Simulation summary

wurtzite gallium(III) nitride (P6_3mc) by DFT (PBEsol) => reciprocal of the direction-averaged inverse hole effective mass 0.408 m_0; vs measured: hole mass = 0.8 m_e (hexagonal, 300 K)